DFT results

HSE06 with spin–orbit coupling predicts that selenium incorporated in the film on the Si site surrounded by 2 Ti and 4 Si atoms (site 1) in wide sample 4 of silicon contacted with amorphous Ti0.50Si0.50 has a segregation energy E_seg from the bulk of -3.08 eV and a change in electron Schottky barrier height of 0.127 eV.

r²SCAN (our DFT code, on VASP's structure) gives the phosphorus dopant replacing silicon at film site 1, next to 4 Ti and 1 Si atoms, in sample 1 of an amorphous Ti0.50Si0.50 contact to silicon a segregation energy E_seg from the bulk of -1.17 eV and a change in electron Schottky barrier height of 0.065 eV.

HSE06 with spin–orbit coupling predicts that P for Ge in the film (site 6, with 5 Ti, 1 Ge and 1 Si as neighbours) at a contact of amorphous Ti0.50(Si,Ge)0.50 on Si0.5Ge0.5, wide sample 4 has a segregation energy E_seg from the bulk of -1.20 eV and a change in electron Schottky barrier height of 0.004 eV.

r²SCAN (VASP, unrelaxed, k points: 4) predicts that Si-site As at the junction of amorphous Ti0.50Si0.50 with Si (sample no. 26, layer 2, site no. 2, local environment: 1 Ti, 4 Si) has a segregation energy E_seg from the bulk of -0.32 eV and a change in electron Schottky barrier height of -0.150 eV.

r²SCAN (our DFT code, on VASP's structure) gives the Se-doped a-Ti0.62(Si,Ge)0.38/Si0.5Ge0.5 contact (sample 4, dopant on Ge site 3 in plane 3, with 3 Ge and 1 Si neighbors) a segregation energy E_seg from the bulk of -1.08 eV and a change in electron Schottky barrier height of -0.366 eV.

r²SCAN (our DFT code, on VASP's structure, spin orbit: False) gives the indium impurity occupying silicon site 1 in plane 2, surrounded by 4 Si, at an amorphous Ti0.33Si0.67 contact on silicon (sample 2) a segregation energy E_seg from the bulk of -0.5 eV and a change in electron Schottky barrier height of 0.088 eV.

r²SCAN (our DFT code, on VASP's structure) gives the B-on-Si defect in atomic layer 3 (site 1, next to 4 Si atoms) of the Si/amorphous Ti0.50Si0.50 junction, wide sample 1 a segregation energy E_seg from the bulk of -0.91 eV and a change in electron Schottky barrier height of 0.156 eV.

HSE06 with spin–orbit coupling gives Si-site Sb at the junction of amorphous Ti0.50Si0.50 with Si (sample no. 7, layer 2, site no. 2, local environment: 1 Ti, 4 Si) a segregation energy E_seg from the bulk of -0.86 eV and a change in electron Schottky barrier height of -0.220 eV.

r²SCAN (our DFT code, on VASP's structure, k points: 4) predicts that Si-site B at the junction of amorphous Co0.50Si0.50 with Si (sample no. 1, layer 1, site no. 1, local environment: 3 Co, 2 Si) has a segregation energy E_seg from the bulk of -0.12 eV and a change in electron Schottky barrier height of 0.01 eV.

r²SCAN (VASP, relaxed) predicts that Al for Si in the film (site 5, with 6 Ti and 2 Si as neighbours) at a contact of amorphous Ti0.50Si0.50 on Si, sample 6 has a segregation energy E_seg from the bulk of -0.48 eV, a change in electron Schottky barrier height of 0.031 eV and a volume expansion caused by the dopant of 0.816 Å^3.

r²SCAN (our DFT code, unrelaxed) predicts that the gallium impurity occupying silicon site 3 in plane 2, surrounded by 4 Si, at an amorphous Ni0.50Si0.50 contact on silicon (sample 4) has a segregation energy E_seg from the bulk of -0.13 eV and a change in electron Schottky barrier height of 0.189 eV.

r²SCAN (VASP, unrelaxed, k points: 4) gives the gallium dopant replacing silicon at film site 5, next to 6 Ti and 3 Si atoms, in sample 2 of an amorphous Ti0.50Si0.50 contact to silicon a segregation energy E_seg from the bulk of -0.33 eV and a change in electron Schottky barrier height of 0.014 eV.

HSE06 with spin–orbit coupling predicts that the phosphorus impurity occupying silicon site 1 in plane 2, surrounded by 4 Si, at an amorphous Hf0.50Si0.50 contact on silicon (sample 4) has a segregation energy E_seg from the bulk of -0.85 eV and a change in electron Schottky barrier height of -0.285 eV.

HSE06 with spin–orbit coupling predicts that C for Si in plane 1 (site 1, with 1 Ti, 1 Ge and 3 Si as neighbours) at a contact of amorphous Ti0.50(Si,Ge)0.50 on Si0.5Ge0.5, sample 17 has a segregation energy E_seg from the bulk of -0.63 eV and a change in electron Schottky barrier height of 0.236 eV.

HSE06 with spin–orbit coupling gives sample 4 of the junction between Si0.5Ge0.5 and amorphous Ti0.33(Si,Ge)0.67 with Sn in place of Ge (atomic layer 2, site 4, first coordination shell: 1 Ti, 3 Ge, 1 Si) a segregation energy E_seg from the bulk of 0.03 eV and a change in electron Schottky barrier height of 0.000 eV.

r²SCAN (VASP, unrelaxed, cutoff ev: 450, datasets: semicore, spin orbit: False) gives Sb for Si in the film (site 1, with 4 Ti and 3 Ge as neighbours) at a contact of amorphous Ti0.62(Si,Ge)0.38 on Si0.5Ge0.5, sample 3 a segregation energy E_seg from the bulk of -0.7 eV and a change in electron Schottky barrier height of -0.086 eV.